First-principles data

We ran r2SCAN ΔSCF on r2SCAN+rVV10 geometries on an O atom (in C9H17N2O3Zr; bonded to H and O; accepting an H bond from O, donating an H bond to O) of the adsorbed product of the step O-Zr(C5H5)(NMe2)2* + O3 → O-Zr(C5H5)(NMe2)(NMeCH2-OOOH)* (earlier: ZrCp(NMe2)3 binds at O-H and loses NMe2 as HNMe2) on ZrO$_2$(-111) (monoclinic, hydroxylated, bridging OH at 4.5 nm⁻²) (adsorbed at an areal density of 0.75/nm²) (remark: its lab check passed, but had no case like this; the product may have lower forms; less sure, as electrons probably drifted into a level that the hole pulls down) and found that its O 1s core ionization energy (relative to the vacuum level of the surface with no adsorbate, calibrated using one experimental peak) is 538.39 eV, its ΔE$_B$(O 1s) relative to the substrate line is 3.73 eV and its relaxation contribution to the O 1s chemical shift with respect to the substrate peak is 0.92 eV.

When an O atom (bonded to 2 In and 2 Zn; to 1 In and 2 Zn without the defect; 3.92 Å from the defect) at an O vacancy (charge +2; the missing O was bonded to 4 In; nearest metals In at 1.8 Å, In at 2.4 Å, In at 2.9 Å, In at 3.0 Å and Zn at 3.2 Å) in amorphous In-Zn-O with In:Zn = 5:1 is calculated with HSE06 on r2SCAN geometries (remark: such values missed their lab check; a learned potential made the glass), the ¹⁷O quadrupolar coupling constant C_Q is -2.20 MHz.

We ran HISS on a complex of an arsenic substitutional and nitrogen in an interstitial position in elemental silicon-I (total magnetic moment 0 μB for q = +2 and 1 μB for q = +1) (remark: one charge is never the lowest (negative U); the pair isn't bound at some charges; such values missed their lab check) and found that its vertical optical emission energy, conduction band to defect, charge +2 before capture is 0.94 eV, its vertical optical ionization energy, electron to the conduction band, initial charge state +1 is 1.21 eV, its vertical optical emission energy, defect to valence band, charge +1 before capture is 0.21 eV and its vertical hole photoionization energy of the defect in charge state +2 is 0.48 eV.

We ran LAK ΔSCF on r2SCAN geometries on a Ga atom (neighbours O at 1.80, 1.86 and 1.91 Å; H at 1.66 Å; nearest metal Ga at 2.95 Å; 1.6 Å from the defect) at an O vacancy holding one H (charge +1; as H on metal; the missing O was bonded to 3 Ga; nearest metals Ga at 1.6 Å, Ga at 1.9 Å, Ga at 3.0 Å, Ga at 3.2 Å and Ga at 3.6 Å) in amorphous Ga-Zn-O with Ga:Zn = 5:1 (remark: not checked against measurements; a learned potential made the glass; includes a lasting rearrangement of the glass; without the cell's charged background, about 0.2 eV higher per unit of positive charge) and found that its Ga 2p core-level binding energy shift relative to the Ga average in the defect-free film is 0.50 eV.

When bismuth at the sigma-3 (110) CSL twist boundary of body-centred cubic Mo (area per solute atom of 0.84 nm²) is calculated with RPBE (remark: only its sign in r2SCAN was checked against measurements), the Rice-Wang change in work of separation per solute atom, solute left in its as-cleaved position (negative if embrittling) is -3.45 eV.

We ran HSE06 (partly with r2SCAN force constants) + T-matrix on carbon-site molybdenum in 3C-carborundum (net charge +2, off-centre Mo in the optimised geometry) (remark: not checked against measurements; the defect's scattering is probably a little low; a charged defect's resonance can depend on the cell's size; from a small supercell, whose images affect the defect strongly) and found that its lowest resonant phonon-scattering frequency, sharp or broad, from the scattering phase shifts is 3.6 THz.

We ran r2SCAN on a complex of aluminum-site magnesium and hydrogen in an interstitial position in wurtzite aluminium nitride (space group #186) (charge 0, Cs symmetry, local vibrational mode: the highest of 3, mainly a stretch of N-H) and found that its mode kinetic energy fraction on the defect H is 0.94, its mode kinetic energy fraction on N at 1.03 Å from the defect's H is 0.06 and its vibration angle of the defect's H atom with respect to the c-axis is 71 °.

We ran r2SCAN ΔSCF on r2SCAN+rVV10 geometries on an O atom (in C2H7O3Sn; bonded to H and Sn) of the adsorbed product of the step O-Sn(OMe)3* + H2O → O-Sn(OH)(OMe)2* + MeOH (earlier: Sn(OMe)4 monomer binds at O-H and loses OMe as MeOH) on amorphous InGaZnO$_4$ bearing 6.9 OH groups per square nanometer (adsorbed at an areal density of 0.86/nm²) (remark: not checked against measurements; one small patch, and a learned potential made the glass; the surface is metastable, as it has a lower form; the product may have lower forms) and found that its ΔE$_B$(O 1s) relative to O bound to 2 H in H$_2$O(g) is -3.13 eV, its O 1s binding-energy shift excluding final-state relaxation, relative to O coordinated to 2 H in gaseous H$_2$O is -0.25 eV and its final-state term of ΔBE(O 1s) vs. gas-phase H$_2$O (reference O bonded to 2 H) is -2.88 eV.